First-principles data

An O atom (bonded to 2 In and 1 Ga; 3.84 Å from the defect) at interstitial H (charge -1; as a hydroxyl; nearest metals Ga at 2.4 Å, Zn at 2.4 Å, Ga at 2.6 Å, In at 2.8 Å and Zn at 2.9 Å) in amorphous In-Ga-Zn oxide (In:Ga:Zn = 2:2:1) was studied in HSE06 on r2SCAN geometries (remark: such values missed their lab check; a learned potential made the glass; it may ionize in a larger cell; metals trap two of the electrons, and in HSE06 such forms are almost never as stable as charge +1), where its C_Q(¹⁷O) equals 5.56 MHz.

Within r²SCAN, a Zn atom (bonded to 4 O; 2.59 Å from the defect) at interstitial H (charge -1; as a hydroxyl; nearest metals Zn at 2.6 Å, In at 2.6 Å, In at 2.7 Å, Ga at 3.0 Å and In at 3.4 Å) in amorphous InGaZnO4 (cooled at 270 K/ps) (remark: such values missed their lab check; a learned potential made the glass; metals trap two of the electrons, and in HSE06 such forms are almost never as stable as charge +1) is found to have a C_Q(⁶⁷Zn) of 15.4 MHz and a η (EFG) of 0.73.